formula	symmetry	system	functional	result
RuNb5	#123	uniaxial ε_[100] = +1.6%, ε⊥ = 0	rVV10	mean density of states in a window of roughly ±0.2 eV centred on EF 0.855 states/eV per atom; energy relative to the unstrained structure 3.515 meV per atom; tension-positive uniaxial stress 4.217 GPa
MoWO4	#65	under uniaxial strain of -0.75% in the [001] direction	r2SCAN-L	mean density of states in a window of roughly ±0.2 eV centred on EF 0.305 states/eV per atom; energy relative to the unstrained structure 0.832 meV per atom; tension-positive uniaxial stress -3.015 GPa
Cu2BaAs2	#123	in the BaPd2As2 lattice	rSCAN	mean density of states in a window of roughly ±0.2 eV centred on EF 0.351 states/eV per atom
MoHf2	#139	in the Nb2Mo lattice	OFR2	mean density of states in a window of roughly ±0.2 eV centred on EF 1.325 states/eV per atom; ⟨vF⟩ 3.595 10⁵ m/s
SnNiRhHf	#216	-	hybrid DFT (HSE06)	mean density of states in a window of roughly ±0.2 eV centred on EF 0.483 states/eV per atom; ⟨vF⟩ 4.756 10⁵ m/s; GH 39.70 GPa; Hill Young's modulus EH 111.0 GPa; second-order elastic constant C11 209.2 GPa; second-order elastic constant C12 167.8 GPa
PdCu4Sn	F-43m	-	WC	mean density of states in a window of roughly ±0.2 eV centred on EF 0.483 states/eV per atom
InNbHf2	#123	-	vdW-DF-cx	mean density of states in a window of roughly ±0.2 eV centred on EF 0.927 states/eV per atom
InCuNi2	#123	-	hybrid DFT (HSE06)	mean density of states in a window of roughly ±0.2 eV centred on EF 0.236 states/eV per atom; ⟨vF⟩ 6.702 10⁵ m/s
WMo2	P-1	+3% biaxial strain in the (010) plane	HISS	mean density of states in a window of roughly ±0.2 eV centred on EF 0.361 states/eV per atom; energy relative to the unstrained structure 46.63 meV per atom; mean in-plane normal stress in the tension-positive convention 15.43 GPa
Hf3TiN4	Cmmm	-	vdW-DF3-opt1	mean density of states in a window of roughly ±0.2 eV centred on EF 0.370 states/eV per atom
ZnAuCd2Ba	#107	-	vdW-DF-cx	mean density of states in a window of roughly ±0.2 eV centred on EF 0.608 states/eV per atom
Ga2ZnCu3	#123	in the Ir3ZnGa2 lattice	DFT (PBEsol)	mean density of states in a window of roughly ±0.2 eV centred on EF 0.254 states/eV per atom
VMo3N4	P-6m2	+2.4% shear strain between [0001] and [1-100]	DFT (r2SCAN)	mean density of states in a window of roughly ±0.2 eV centred on EF 0.348 states/eV per atom; energy relative to the unstrained structure 4.198 meV per atom; shear component of the stress tensor 5.867 GPa
AgSr2	#140	-	rev-vdW-DF2	mean density of states in a window of roughly ±0.2 eV centred on EF 0.845 states/eV per atom
Cu7Ge	#225	-	optB88-vdW	mean density of states in a window of roughly ±0.2 eV centred on EF 0.266 states/eV per atom
PdSr3Ba	#221	-	DFT (r2SCAN)	mean density of states in a window of roughly ±0.2 eV centred on EF 0.801 states/eV per atom; GH 10.48 GPa; Hill Young's modulus EH 26.56 GPa; second-order elastic constant C11 35.31 GPa; second-order elastic constant C12 10.87 GPa; second-order elastic constant C44 9.46 GPa